Relaxed structures from a DFT study of the reaction Y-O-H* + TiCl4 → Y-O-TiCl3* + HCl (next cycle's ligand exchange; following O-H* + YCp3 → O-Y(C5H5)2* + CpH and then O-Y(C5H5)2* + H2O → O-Y(C5H5)(OH)* + CpH and then O-Y(C5H5)(OH)* + H2O → O-Y(OH)2* + CpH; the grafted Y is bonded to three O and one OH of the surface) on α-cristobalite SiO2(101) with 4.9 single silanols per nm²

They can include metastable forms, forms that only their symmetry keeps from distorting, and reference structures, such as a clean host or a free molecule. Many lattices were held, and may come from another functional. Learned potentials proposed many of the starting structures, and made any amorphous part.

A slab (4 Cl, 17 H, 66 O, 32 Si, 1 Ti and 1 Y atoms), relaxed in r2SCAN+rVV10 with the first 40 atoms held:
121
Lattice="12.8567 0 0 -2.0524 12.6918 0 0 0 27.5" pbc="T T F"
H 7.08 2.814 6
H 3.353 5.987 6
H -0.375 9.16 6
H 8.755 12.333 6
H 1.73 0.184 6.474
H 10.859 3.357 6.474
H 7.132 6.53 6.474
H 3.405 9.703 6.474
O 5.86 1.102 7.332
O 2.133 4.275 7.332
O 11.262 7.448 7.332
O 7.535 10.621 7.332
Si 6.589 2.542 7.355
Si 2.862 5.715 7.355
Si -0.866 8.888 7.355
Si 8.264 12.061 7.355
Si 2.254 0.294 7.843
O 9.266 0.518 7.774
Si 11.383 3.467 7.843
O 5.539 3.691 7.774
Si 7.656 6.64 7.843
O 1.812 6.864 7.774
Si 3.929 9.813 7.843
O 10.942 10.037 7.774
O 0 2.816 7.898
O 9.129 5.989 7.898
O 5.402 9.162 7.898
O 1.675 12.335 7.898
Si 5.232 0.017 8.345
O 2.383 1.84 8.29
Si 1.505 3.19 8.345
O 11.512 5.013 8.29
Si 10.634 6.363 8.345
O 7.785 8.186 8.29
Si 6.907 9.536 8.345
O 4.058 11.358 8.29
O 7.806 2.577 8.414
O 4.078 5.75 8.414
O 0.351 8.923 8.414
O 9.48 12.096 8.414
Si 5.379 4.896 8.845
Si 9.106 1.721 8.851
O 10.408 2.676 8.868
O 6.682 5.85 8.864
Si 1.651 8.063 8.853
O 2.953 9.021 8.864
Si 10.777 11.237 8.856
O -0.775 12.192 8.866
O 5.297 0.631 9.837
O 10.662 6.997 9.827
O 6.908 10.201 9.82
O 1.512 3.777 9.851
O 5.189 4.325 10.338
O 1.469 7.457 10.338
O 8.9 1.162 10.355
O 10.548 10.668 10.35
Si 4.503 0.446 11.224
O 5.456 8.534 11.221
O 1.641 11.744 11.207
Si 0.866 3.583 11.318
O 9.19 5.361 11.264
Si 9.996 6.77 11.27
Si 6.243 9.944 11.262
O -0.002 2.21 11.363
O 3.587 1.738 11.483
O -0.107 4.842 11.611
O 8.968 7.976 11.581
O 5.207 11.142 11.63
Si 9.363 1.369 11.892
Si 5.659 4.559 11.865
Si 1.943 7.731 11.865
Si 11.044 10.855 11.884
O 7.118 3.895 12.115
O 3.411 7.108 12.135
O -0.35 10.22 12.074
O 10.81 0.716 12.15
O 5.816 6.127 12.225
O 2.059 9.308 12.153
O 9.49 2.931 12.295
O -1.717 12.418 12.287
Si 12.362 1.099 12.44
Si 8.657 4.313 12.371
O 11.145 6.777 12.405
Si 4.955 7.489 12.366
O 7.404 9.961 12.387
Si 1.188 10.662 12.365
O 5.613 0.412 12.453
O 2.012 3.566 12.455
Si 8.723 9.085 12.739
Si 4.956 12.289 12.728
O 8.244 0.625 12.813
Si 3.38 2.744 12.769
O 4.607 3.82 12.825
Si -0.354 5.957 12.761
O 0.892 6.979 12.84
O 9.993 10.076 12.847
O 8.887 5.066 13.807
O 5.188 8.177 13.826
O 1.446 11.292 13.796
O -0.225 1.613 13.961
O 3.363 1.898 14.105
O 8.365 8.329 14.139
H -0.354 2.548 14.163
O -0.565 5.208 14.192
H 8.69 7.425 14.237
H 6.099 8.164 14.156
O 4.58 11.662 14.201
H 4.841 10.76 14.425
H 11.391 5.25 14.531
H 8.73 4.508 14.586
H 6.455 2.349 14.651
Y 4.384 0.193 14.834
O 6.206 1.627 15.242
H 1.762 0.89 15.338
Cl 8.898 2.642 15.782
O 2.246 0.279 15.921
H -0.352 12.181 15.994
Ti 7.353 1.215 16.699
Cl 6.697 12.208 16.826
Cl 3.423 12.416 17.252
Cl 7.11 2.307 18.575

A slab (4 Cl, 17 H, 66 O, 32 Si, 1 Ti and 1 Y atoms), relaxed in r2SCAN+rVV10 with the first 40 atoms held:
121
Lattice="12.8567 0 0 -2.0524 12.6918 0 0 0 27.5" pbc="T T F"
H 7.08 2.814 6
H 3.353 5.987 6
H -0.375 9.16 6
H 8.755 12.333 6
H 1.73 0.184 6.474
H 10.859 3.357 6.474
H 7.132 6.53 6.474
H 3.405 9.703 6.474
O 5.86 1.102 7.332
O 2.133 4.275 7.332
O 11.262 7.448 7.332
O 7.535 10.621 7.332
Si 6.589 2.542 7.355
Si 2.862 5.715 7.355
Si -0.866 8.888 7.355
Si 8.264 12.061 7.355
Si 2.254 0.294 7.843
O 9.266 0.518 7.774
Si 11.383 3.467 7.843
O 5.539 3.691 7.774
Si 7.656 6.64 7.843
O 1.812 6.864 7.774
Si 3.929 9.813 7.843
O 10.942 10.037 7.774
O 0 2.816 7.898
O 9.129 5.989 7.898
O 5.402 9.162 7.898
O 1.675 12.335 7.898
Si 5.232 0.017 8.345
O 2.383 1.84 8.29
Si 1.505 3.19 8.345
O 11.512 5.013 8.29
Si 10.634 6.363 8.345
O 7.785 8.186 8.29
Si 6.907 9.536 8.345
O 4.058 11.358 8.29
O 7.806 2.577 8.414
O 4.078 5.75 8.414
O 0.351 8.923 8.414
O 9.48 12.096 8.414
Si 5.379 4.897 8.844
Si 9.106 1.722 8.851
O 10.409 2.675 8.868
O 6.683 5.85 8.864
Si 1.65 8.063 8.855
O 2.953 9.02 8.865
Si 10.777 11.237 8.856
O -0.775 12.191 8.866
O 5.298 0.622 9.843
O 10.659 6.993 9.829
O 6.911 10.197 9.821
O 1.515 3.772 9.854
O 5.181 4.331 10.334
O 1.461 7.461 10.341
O 10.55 10.667 10.349
O 8.895 1.165 10.355
Si 4.504 0.424 11.227
O 5.458 8.515 11.207
O 1.655 11.716 11.209
O -0.009 2.186 11.335
Si 0.86 3.56 11.315
O 9.233 5.318 11.269
Si 10.001 6.746 11.274
Si 6.244 9.924 11.258
O 3.575 1.703 11.494
O -0.113 4.817 11.616
O 8.961 7.941 11.593
O 5.201 11.117 11.628
Si 9.361 1.358 11.893
Si 5.653 4.552 11.864
Si 1.939 7.714 11.871
Si 11.041 10.847 11.885
O 10.807 0.699 12.14
O 7.114 3.889 12.079
O 3.41 7.095 12.125
O -0.352 10.213 12.081
O 5.816 6.118 12.241
O 2.05 9.287 12.185
O 9.482 2.91 12.323
O -1.723 12.407 12.299
Si 12.356 1.091 12.43
Si 8.646 4.295 12.376
O 11.153 6.769 12.407
Si 4.953 7.479 12.359
O 7.401 9.937 12.387
Si 1.186 10.648 12.374
O 5.615 0.39 12.464
O 1.99 3.519 12.469
Si 8.722 9.063 12.739
Si 4.965 12.268 12.723
O 8.249 0.599 12.809
Si 3.377 2.725 12.77
O 4.578 3.818 12.795
Si -0.356 5.934 12.765
O 0.899 6.945 12.845
O 9.99 10.057 12.839
O 8.85 5.041 13.817
O 5.174 8.197 13.81
O 1.447 11.294 13.799
O -0.239 1.635 13.941
O 3.395 1.884 14.115
H -0.333 2.578 14.116
O 8.372 8.322 14.15
O -0.589 5.19 14.196
H 6.076 8.158 14.161
O 4.603 11.621 14.197
H 8.73 7.432 14.259
H 4.737 10.671 14.323
H 8.205 4.791 14.504
H 11.351 5.196 14.495
Y 4.442 0.186 14.799
H 1.925 0.946 15.478
O 6.225 1.451 15.624
H 6.24 3.162 15.562
Cl 6.337 4.478 15.657
O 2.4 0.303 16.033
H -0.218 12.215 16.082
Cl 9.045 0.046 16.392
Ti 6.998 0.679 16.923
Cl 3.414 11.69 17.226
Cl 7.007 2.035 18.647

A slab (4 Cl, 17 H, 66 O, 32 Si, 1 Ti and 1 Y atoms), relaxed in r2SCAN+rVV10 with the first 40 atoms held:
121
Lattice="12.8567 0 0 -2.0524 12.6918 0 0 0 27.5" pbc="T T F"
H 7.08 2.814 6
H 3.353 5.987 6
H -0.375 9.16 6
H 8.755 12.333 6
H 1.73 0.184 6.474
H 10.859 3.357 6.474
H 7.132 6.53 6.474
H 3.405 9.703 6.474
O 5.86 1.102 7.332
O 2.133 4.275 7.332
O 11.262 7.448 7.332
O 7.535 10.621 7.332
Si 6.589 2.542 7.355
Si 2.862 5.715 7.355
Si -0.866 8.888 7.355
Si 8.264 12.061 7.355
Si 2.254 0.294 7.843
O 9.266 0.518 7.774
Si 11.383 3.467 7.843
O 5.539 3.691 7.774
Si 7.656 6.64 7.843
O 1.812 6.864 7.774
Si 3.929 9.813 7.843
O 10.942 10.037 7.774
O 0 2.816 7.898
O 9.129 5.989 7.898
O 5.402 9.162 7.898
O 1.675 12.335 7.898
Si 5.232 0.017 8.345
O 2.383 1.84 8.29
Si 1.505 3.19 8.345
O 11.512 5.013 8.29
Si 10.634 6.363 8.345
O 7.785 8.186 8.29
Si 6.907 9.536 8.345
O 4.058 11.358 8.29
O 7.806 2.577 8.414
O 4.078 5.75 8.414
O 0.351 8.923 8.414
O 9.48 12.096 8.414
Si 9.107 1.723 8.849
Si 5.377 4.894 8.843
O 10.409 2.676 8.867
O 6.681 5.848 8.865
Si 1.651 8.062 8.854
O 2.953 9.021 8.864
Si 10.777 11.237 8.855
O -0.775 12.192 8.866
O 5.306 0.635 9.835
O 1.518 3.783 9.847
O 10.676 7.011 9.82
O 6.882 10.194 9.828
O 5.176 4.295 10.324
O 1.469 7.451 10.335
O 8.917 1.169 10.357
O 10.546 10.674 10.351
Si 4.506 0.438 11.215
O 9.205 5.37 11.234
O 1.651 11.734 11.185
Si 0.885 3.592 11.318
Si 10.007 6.779 11.262
O 5.455 8.557 11.288
Si 6.247 9.962 11.293
O 0.033 2.208 11.372
O 3.584 1.726 11.475
O -0.096 4.842 11.614
O 8.982 7.986 11.576
O 5.236 11.176 11.687
Si 5.674 4.537 11.841
Si 9.394 1.397 11.886
Si 1.954 7.721 11.862
Si 11.057 10.852 11.88
O 7.141 3.883 12.065
O 3.415 7.085 12.124
O 2.072 9.299 12.141
O -0.337 10.212 12.053
O 10.833 0.732 12.159
O 5.824 6.107 12.174
O 9.529 2.958 12.286
Si 8.668 4.326 12.342
Si 1.201 10.652 12.345
O -1.7 12.414 12.293
Si 12.389 1.1 12.446
O 2.044 3.588 12.444
O 11.153 6.777 12.401
Si 4.959 7.46 12.386
O 7.435 9.981 12.391
O 5.604 0.401 12.454
Si 8.741 9.089 12.741
O 8.269 0.682 12.821
Si 3.393 2.736 12.759
O 4.649 3.783 12.828
Si -0.348 5.958 12.762
O 0.897 6.981 12.84
Si 4.978 12.349 12.756
O 10.017 10.074 12.854
O 8.875 5.094 13.77
O 1.452 11.291 13.772
O 5.171 8.037 13.883
O -0.195 1.614 13.969
O 3.352 1.89 14.095
O 8.388 8.33 14.139
H -0.287 2.555 14.158
O -0.561 5.203 14.19
H 8.701 7.42 14.224
H 6.082 8.132 14.19
O 4.602 11.824 14.267
H 11.403 5.266 14.546
H 8.614 4.599 14.565
Y 4.379 0.186 14.825
H 5.965 2.7 14.921
H 5.294 11.683 14.929
H 1.737 0.842 15.297
O 5.955 1.871 15.418
H -0.344 12.083 15.822
O 2.213 0.211 15.866
Cl 8.268 3.432 16.353
Cl 8.725 0.126 16.614
Ti 7.062 1.572 16.901
Cl 3.426 12.408 17.252
Cl 6.66 2.254 18.945

A slab (4 Cl, 17 H, 66 O, 32 Si, 1 Ti and 1 Y atoms), relaxed in r2SCAN+rVV10 with the first 40 atoms held:
121
Lattice="12.8567 0 0 -2.0524 12.6918 0 0 0 27.5" pbc="T T F"
H 7.08 2.814 6
H 3.353 5.987 6
H -0.375 9.16 6
H 8.755 12.333 6
H 1.73 0.184 6.474
H 10.859 3.357 6.474
H 7.132 6.53 6.474
H 3.405 9.703 6.474
O 5.86 1.102 7.332
O 2.133 4.275 7.332
O 11.262 7.448 7.332
O 7.535 10.621 7.332
Si 6.589 2.542 7.355
Si 2.862 5.715 7.355
Si -0.866 8.888 7.355
Si 8.264 12.061 7.355
Si 2.254 0.294 7.843
O 9.266 0.518 7.774
Si 11.383 3.467 7.843
O 5.539 3.691 7.774
Si 7.656 6.64 7.843
O 1.812 6.864 7.774
Si 3.929 9.813 7.843
O 10.942 10.037 7.774
O 0 2.816 7.898
O 9.129 5.989 7.898
O 5.402 9.162 7.898
O 1.675 12.335 7.898
Si 5.232 0.017 8.345
O 2.383 1.84 8.29
Si 1.505 3.19 8.345
O 11.512 5.013 8.29
Si 10.634 6.363 8.345
O 7.785 8.186 8.29
Si 6.907 9.536 8.345
O 4.058 11.358 8.29
O 7.806 2.577 8.414
O 4.078 5.75 8.414
O 0.351 8.923 8.414
O 9.48 12.096 8.414
Si 9.105 1.722 8.844
Si 5.378 4.895 8.848
O 10.409 2.674 8.868
O 6.682 5.849 8.866
Si 1.651 8.064 8.857
O 2.955 9.02 8.865
Si 10.779 11.238 8.859
O -0.774 12.193 8.864
O 5.309 0.625 9.836
O 1.527 3.797 9.84
O 10.656 7.002 9.826
O 6.893 10.19 9.826
O 8.877 1.153 10.337
O 5.186 4.319 10.344
O 1.464 7.475 10.35
O 10.571 10.684 10.362
Si 4.512 0.427 11.216
O 5.465 8.51 11.245
O 1.673 11.716 11.219
O 0.033 2.203 11.327
Si 0.878 3.588 11.302
O 9.22 5.342 11.261
Si 9.998 6.765 11.275
Si 6.241 9.926 11.274
O 3.57 1.707 11.447
O -0.103 4.836 11.604
O 8.97 7.967 11.604
O 5.202 11.12 11.659
Si 9.382 1.361 11.858
Si 5.666 4.528 11.872
Si 1.935 7.727 11.884
Si 11.057 10.879 11.902
O 10.827 0.696 12.067
O 7.137 3.893 12.118
O 3.404 7.101 12.139
O -0.338 10.247 12.113
O 2.05 9.296 12.209
O 9.517 2.918 12.267
O 5.786 6.09 12.26
O -1.71 12.44 12.312
O 5.633 0.422 12.438
Si 12.357 1.119 12.417
O 2.038 3.577 12.432
Si 8.681 4.298 12.372
O 11.153 6.775 12.405
Si 4.948 7.468 12.387
O 7.409 9.958 12.391
Si 1.203 10.669 12.405
Si 3.362 2.692 12.743
Si 8.732 9.094 12.748
Si 4.979 12.306 12.72
O 8.28 0.617 12.795
O 4.654 3.711 12.834
Si -0.359 5.94 12.764
O 10 10.085 12.843
O 0.892 6.955 12.853
O 8.944 5.011 13.817
O 5.183 8.15 13.848
O 1.493 11.325 13.821
O 12.517 1.706 13.92
O 3.309 1.821 14.062
H -0.387 2.659 14.058
H 5.774 2.746 14.243
O -0.595 5.167 14.179
H 6.085 8.091 14.197
O 8.366 8.374 14.165
O 4.609 11.739 14.223
H 8.833 7.557 14.373
H 8.308 4.817 14.528
H 11.346 5.169 14.483
H 4.896 10.857 14.489
Y 4.496 0.218 14.812
O 6.001 2.07 14.912
Cl 6.519 4.822 15.804
H 2.165 1.136 15.945
O 2.771 0.548 16.422
Ti 6.285 2.707 16.643
Cl 5.861 0.336 17.185
H 3.032 1.02 17.225
Cl 8.279 2.586 17.555
Cl 4.513 3.244 17.876

A slab (4 Cl, 17 H, 66 O, 32 Si, 1 Ti and 1 Y atoms), relaxed in r2SCAN+rVV10 with the first 40 atoms held:
121
Lattice="12.8567 0 0 -2.0524 12.6918 0 0 0 27.5" pbc="T T F"
H 7.08 2.814 6
H 3.353 5.987 6
H -0.375 9.16 6
H 8.755 12.333 6
H 1.73 0.184 6.474
H 10.859 3.357 6.474
H 7.132 6.53 6.474
H 3.405 9.703 6.474
O 5.86 1.102 7.332
O 2.133 4.275 7.332
O 11.262 7.448 7.332
O 7.535 10.621 7.332
Si 6.589 2.542 7.355
Si 2.862 5.715 7.355
Si -0.866 8.888 7.355
Si 8.264 12.061 7.355
Si 2.254 0.294 7.843
O 9.266 0.518 7.774
Si 11.383 3.467 7.843
O 5.539 3.691 7.774
Si 7.656 6.64 7.843
O 1.812 6.864 7.774
Si 3.929 9.813 7.843
O 10.942 10.037 7.774
O 0 2.816 7.898
O 9.129 5.989 7.898
O 5.402 9.162 7.898
O 1.675 12.335 7.898
Si 5.232 0.017 8.345
O 2.383 1.84 8.29
Si 1.505 3.19 8.345
O 11.512 5.013 8.29
Si 10.634 6.363 8.345
O 7.785 8.186 8.29
Si 6.907 9.536 8.345
O 4.058 11.358 8.29
O 7.806 2.577 8.414
O 4.078 5.75 8.414
O 0.351 8.923 8.414
O 9.48 12.096 8.414
Si 9.104 1.723 8.841
Si 5.381 4.895 8.845
O 10.411 2.67 8.869
O 6.679 5.854 8.863
Si 1.65 8.064 8.858
O 2.954 9.02 8.864
Si 10.778 11.237 8.861
O -0.774 12.192 8.864
O 5.285 0.627 9.841
O 10.662 7.019 9.816
O 6.911 10.182 9.826
O 1.526 3.771 9.856
O 8.864 1.157 10.335
O 5.214 4.293 10.329
O 1.46 7.479 10.349
O 10.56 10.695 10.368
Si 4.491 0.428 11.225
O 9.17 5.356 11.184
Si 9.971 6.768 11.246
O 1.641 11.722 11.212
O 0.048 2.161 11.339
Si 0.881 3.556 11.321
O 5.398 8.57 11.255
Si 6.229 9.951 11.264
O 3.575 1.714 11.507
O -0.118 4.794 11.616
O 8.946 7.972 11.574
O 5.231 11.194 11.585
Si 9.351 1.39 11.855
Si 5.663 4.565 11.858
Si 1.91 7.733 11.89
Si 11.026 10.871 11.916
O 10.781 0.693 12.086
O -0.365 10.254 12.132
O 9.511 2.95 12.232
O 7.127 3.937 12.168
O 5.791 6.141 12.164
O 3.375 7.106 12.16
O 2.015 9.303 12.219
Si 8.68 4.335 12.347
Si 12.312 1.111 12.417
O 11.119 6.752 12.382
Si 4.923 7.489 12.381
O 7.383 9.958 12.396
Si 1.178 10.681 12.408
O -1.758 12.429 12.353
O 5.61 0.398 12.454
O 2.01 3.541 12.481
Si -0.393 5.924 12.747
Si 8.7 9.074 12.74
Si 4.977 12.312 12.701
O 8.244 0.669 12.807
Si 3.392 2.733 12.786
O 4.605 3.823 12.809
O 0.846 6.956 12.837
O 9.966 10.069 12.848
O 8.916 5.058 13.79
O 1.468 11.368 13.809
O 12.413 1.848 13.872
O 5.171 8.093 13.864
O 3.422 1.903 14.138
O 8.338 8.32 14.137
H 9.803 4.973 14.169
O -0.739 5.199 14.167
H 6.09 8.141 14.163
O 4.605 11.681 14.169
H -0.33 4.338 14.319
H 8.67 7.42 14.251
H 11.797 1.55 14.55
H 6.671 2.401 14.646
Y 4.546 0.202 14.81
H 5.283 11.324 14.764
O 6.409 1.689 15.248
Cl 9.286 2.384 15.639
H 2.414 1.404 15.866
O 2.762 0.627 16.338
Cl 6.803 11.932 16.436
Ti 7.652 1.136 16.555
Cl 3.668 12.406 17.213
H 2.885 0.863 17.263
Cl 7.596 2.137 18.5

A slab (4 Cl, 17 H, 66 O, 32 Si, 1 Ti and 1 Y atoms), relaxed in r2SCAN+rVV10 with the first 40 atoms held:
121
Lattice="12.8567 0 0 -2.0524 12.6918 0 0 0 27.5" pbc="T T F"
H 7.08 2.814 6
H 3.353 5.987 6
H -0.375 9.16 6
H 8.755 12.333 6
H 1.73 0.184 6.474
H 10.859 3.357 6.474
H 7.132 6.53 6.474
H 3.405 9.703 6.474
O 5.86 1.102 7.332
O 2.133 4.275 7.332
O 11.262 7.448 7.332
O 7.535 10.621 7.332
Si 6.589 2.542 7.355
Si 2.862 5.715 7.355
Si -0.866 8.888 7.355
Si 8.264 12.061 7.355
Si 2.254 0.294 7.843
O 9.266 0.518 7.774
Si 11.383 3.467 7.843
O 5.539 3.691 7.774
Si 7.656 6.64 7.843
O 1.812 6.864 7.774
Si 3.929 9.813 7.843
O 10.942 10.037 7.774
O 0 2.816 7.898
O 9.129 5.989 7.898
O 5.402 9.162 7.898
O 1.675 12.335 7.898
Si 5.232 0.017 8.345
O 2.383 1.84 8.29
Si 1.505 3.19 8.345
O 11.512 5.013 8.29
Si 10.634 6.363 8.345
O 7.785 8.186 8.29
Si 6.907 9.536 8.345
O 4.058 11.358 8.29
O 7.806 2.577 8.414
O 4.078 5.75 8.414
O 0.351 8.923 8.414
O 9.48 12.096 8.414
Si 9.104 1.722 8.841
Si 5.381 4.894 8.845
O 10.41 2.671 8.87
O 6.679 5.853 8.863
Si 1.65 8.064 8.858
O 2.954 9.02 8.863
Si 10.779 11.238 8.86
O -0.775 12.193 8.865
O 5.284 0.631 9.84
O 10.653 7.015 9.82
O 6.917 10.183 9.824
O 1.526 3.77 9.857
O 8.864 1.147 10.33
O 5.215 4.294 10.33
O 1.462 7.481 10.351
O 10.562 10.69 10.365
Si 4.49 0.432 11.224
O 9.168 5.361 11.206
O 5.407 8.565 11.249
O 1.641 11.726 11.211
O 0.038 2.172 11.341
Si 0.88 3.56 11.323
Si 9.971 6.772 11.257
Si 6.229 9.951 11.259
O 3.574 1.717 11.511
O -0.11 4.806 11.618
O 8.952 7.98 11.592
O 5.223 11.189 11.57
Si 9.353 1.378 11.85
Si 5.665 4.564 11.859
Si 1.915 7.738 11.89
Si 11.033 10.877 11.91
O 10.784 0.685 12.083
O -0.362 10.253 12.129
O 9.511 2.94 12.219
O 7.126 3.931 12.168
O 5.795 6.14 12.168
O 3.381 7.111 12.159
O 2.022 9.308 12.218
O -1.744 12.437 12.334
O 5.613 0.403 12.45
Si 12.314 1.111 12.414
Si 8.68 4.323 12.355
O 11.123 6.758 12.39
Si 4.929 7.489 12.378
O 7.38 9.968 12.395
Si 1.18 10.684 12.407
O 2.006 3.537 12.488
Si 8.702 9.095 12.745
Si 4.974 12.306 12.689
O 8.247 0.655 12.801
Si 3.393 2.734 12.791
O 4.601 3.828 12.81
Si -0.386 5.932 12.75
O 0.853 6.965 12.841
O 9.969 10.089 12.848
O 8.917 5.012 13.812
O 1.465 11.371 13.809
O 12.411 1.831 13.877
O 5.18 8.101 13.858
O 3.431 1.905 14.144
H 9.808 4.927 14.183
O -0.728 5.21 14.173
H 6.099 8.137 14.161
O 8.332 8.364 14.154
O 4.594 11.667 14.151
H -0.279 4.376 14.35
H 8.73 7.503 14.328
H 11.773 1.546 14.541
H 6.696 2.381 14.702
H 5.251 11.236 14.717
Y 4.55 0.2 14.81
O 6.429 1.65 15.279
Cl 9.319 2.288 15.628
H 2.419 1.409 15.946
O 2.801 0.624 16.37
Cl 6.82 11.823 16.385
Ti 7.687 1.032 16.548
Cl 3.69 12.323 17.194
H 2.91 0.802 17.31
Cl 7.694 1.98 18.519

A slab (3 Cl, 16 H, 66 O, 32 Si, 1 Ti and 1 Y atoms), relaxed in r2SCAN+rVV10 with the first 40 atoms held:
119
Lattice="12.8567 0 0 -2.0524 12.6918 0 0 0 27.5" pbc="T T F"
H 7.08 2.814 6
H 3.353 5.987 6
H -0.375 9.16 6
H 8.755 12.333 6
H 1.73 0.184 6.474
H 10.859 3.357 6.474
H 7.132 6.53 6.474
H 3.405 9.703 6.474
O 5.86 1.102 7.332
O 2.133 4.275 7.332
O 11.262 7.448 7.332
O 7.535 10.621 7.332
Si 6.589 2.542 7.355
Si 2.862 5.715 7.355
Si -0.866 8.888 7.355
Si 8.264 12.061 7.355
Si 2.254 0.294 7.843
O 9.266 0.518 7.774
Si 11.383 3.467 7.843
O 5.539 3.691 7.774
Si 7.656 6.64 7.843
O 1.812 6.864 7.774
Si 3.929 9.813 7.843
O 10.942 10.037 7.774
O 0 2.816 7.898
O 9.129 5.989 7.898
O 5.402 9.162 7.898
O 1.675 12.335 7.898
Si 5.232 0.017 8.345
O 2.383 1.84 8.29
Si 1.505 3.19 8.345
O 11.512 5.013 8.29
Si 10.634 6.363 8.345
O 7.785 8.186 8.29
Si 6.907 9.536 8.345
O 4.058 11.358 8.29
O 7.806 2.577 8.414
O 4.078 5.75 8.414
O 0.351 8.923 8.414
O 9.48 12.096 8.414
Si 9.109 1.723 8.846
Si 5.38 4.894 8.847
O 10.409 2.677 8.865
O 6.679 5.853 8.862
Si 1.65 8.064 8.855
O 2.953 9.021 8.865
Si 10.778 11.236 8.854
O -0.774 12.191 8.866
O 5.292 0.626 9.841
O 1.529 3.796 9.845
O 10.658 7.015 9.817
O 6.876 10.187 9.831
O 8.929 1.15 10.347
O 5.204 4.295 10.331
O 1.452 7.47 10.343
O 10.549 10.657 10.343
Si 4.493 0.423 11.22
O 9.155 5.372 11.208
Si 9.966 6.774 11.248
O 1.652 11.711 11.209
O 0.027 2.162 11.262
Si 0.858 3.558 11.294
O 5.41 8.563 11.283
Si 6.225 9.954 11.288
O 3.56 1.699 11.494
O -0.139 4.793 11.609
O 8.954 7.99 11.571
O 5.22 11.178 11.673
Si 9.396 1.408 11.874
Si 5.651 4.548 11.866
Si 1.914 7.714 11.88
Si 11.042 10.848 11.876
O 7.12 3.93 12.149
O 3.375 7.082 12.14
O -0.356 10.208 12.085
O 10.832 0.751 12.185
O 9.522 2.972 12.234
O 5.784 6.123 12.187
O 2.034 9.285 12.21
O -1.696 12.416 12.254
Si 12.394 1.107 12.397
Si 8.663 4.337 12.362
O 11.118 6.765 12.383
Si 4.917 7.471 12.39
O 7.403 9.971 12.397
Si 1.179 10.652 12.38
O 5.6 0.397 12.458
O 1.977 3.525 12.464
Si -0.401 5.925 12.74
Si 8.717 9.088 12.741
Si 4.988 12.354 12.74
O 8.275 0.682 12.802
Si 3.362 2.72 12.771
O 4.576 3.803 12.799
O 0.848 6.946 12.832
O 9.987 10.085 12.844
O 8.908 5.033 13.818
O 1.418 11.32 13.803
O -0.224 1.755 13.874
O 5.124 8.07 13.882
O 3.314 1.87 14.113
H 9.819 4.991 14.148
O 8.375 8.338 14.144
H 0.68 1.694 14.212
O -0.761 5.215 14.164
H 8.681 7.428 14.248
H 6.033 8.144 14.2
O 4.623 11.84 14.261
H -0.33 4.377 14.364
Y 4.475 0.221 14.784
H 5.324 11.699 14.92
Cl 6.54 2.384 15.292
H 0.314 11.453 15.699
O 0.632 12.218 16.202
O 5.407 0.091 16.841
Cl 6.519 12.431 16.777
Ti 6.771 1.041 17.093
H 0.825 11.927 17.099
Cl 6.687 2.075 19.038

A slab (3 Cl, 16 H, 66 O, 32 Si, 1 Ti and 1 Y atoms), relaxed in r2SCAN+rVV10 with the first 40 atoms held:
119
Lattice="12.8567 0 0 -2.0524 12.6918 0 0 0 27.5" pbc="T T F"
H 7.08 2.814 6
H 3.353 5.987 6
H -0.375 9.16 6
H 8.755 12.333 6
H 1.73 0.184 6.474
H 10.859 3.357 6.474
H 7.132 6.53 6.474
H 3.405 9.703 6.474
O 5.86 1.102 7.332
O 2.133 4.275 7.332
O 11.262 7.448 7.332
O 7.535 10.621 7.332
Si 6.589 2.542 7.355
Si 2.862 5.715 7.355
Si -0.866 8.888 7.355
Si 8.264 12.061 7.355
Si 2.254 0.294 7.843
O 9.266 0.518 7.774
Si 11.383 3.467 7.843
O 5.539 3.691 7.774
Si 7.656 6.64 7.843
O 1.812 6.864 7.774
Si 3.929 9.813 7.843
O 10.942 10.037 7.774
O 0 2.816 7.898
O 9.129 5.989 7.898
O 5.402 9.162 7.898
O 1.675 12.335 7.898
Si 5.232 0.017 8.345
O 2.383 1.84 8.29
Si 1.505 3.19 8.345
O 11.512 5.013 8.29
Si 10.634 6.363 8.345
O 7.785 8.186 8.29
Si 6.907 9.536 8.345
O 4.058 11.358 8.29
O 7.806 2.577 8.414
O 4.078 5.75 8.414
O 0.351 8.923 8.414
O 9.48 12.096 8.414
Si 9.107 1.724 8.846
Si 5.374 4.894 8.841
O 10.409 2.676 8.867
O 6.681 5.845 8.866
Si 1.652 8.064 8.853
O 2.953 9.023 8.864
Si 10.778 11.237 8.855
O -0.773 12.19 8.865
O 5.308 0.625 9.841
O 1.535 3.795 9.846
O 10.666 6.976 9.837
O 6.888 10.188 9.831
O 8.912 1.161 10.349
O 5.136 4.289 10.31
O 1.474 7.465 10.339
O 10.556 10.667 10.35
Si 4.518 0.402 11.22
O 0.048 2.147 11.249
O 1.678 11.691 11.192
Si 0.877 3.545 11.3
O 9.188 5.353 11.291
Si 10.025 6.742 11.296
O 5.485 8.506 11.269
Si 6.261 9.919 11.292
O 3.582 1.668 11.51
O -0.117 4.773 11.639
O 9.021 7.969 11.614
O 5.226 11.111 11.698
Si 5.645 4.499 11.826
Si 9.397 1.382 11.875
Si 1.959 7.71 11.868
Si 11.068 10.853 11.879
O 7.106 3.818 11.988
O 10.841 0.726 12.134
O 3.424 7.073 12.115
O -0.331 10.204 12.068
O 5.824 6.062 12.183
O 2.078 9.282 12.193
O 9.501 2.933 12.303
O -1.674 12.419 12.27
Si 12.393 1.1 12.38
Si 8.609 4.285 12.353
O 11.177 6.72 12.423
Si 4.973 7.425 12.377
O 7.443 9.95 12.394
Si 1.206 10.636 12.365
O 5.625 0.359 12.459
O 1.999 3.486 12.465
Si 5.005 12.304 12.746
O 8.301 0.618 12.802
Si 3.382 2.692 12.781
O 4.598 3.772 12.803
Si -0.319 5.904 12.79
O 0.9 6.962 12.829
Si 8.763 9.083 12.759
O 10.023 10.092 12.857
O 8.707 5.013 13.809
O 1.441 11.301 13.792
O 12.556 1.774 13.856
O 5.192 8.024 13.867
O 3.358 1.852 14.132
H 0.598 1.826 14.205
H 6.106 8.091 14.176
O 8.411 8.357 14.174
H -0.691 4.301 14.293
O -0.438 5.229 14.254
H 8.804 7.488 14.324
O 4.639 11.82 14.28
H 8.371 4.517 14.563
Y 4.496 0.193 14.778
H 5.344 11.674 14.932
Cl 6.677 2.449 15.213
H 0.403 11.345 15.733
O 0.732 12.106 16.236
O 5.474 0.208 16.824
Cl 6.574 12.472 16.773
Ti 6.859 1.13 17.046
H 0.918 11.819 17.137
Cl 6.81 2.233 18.955
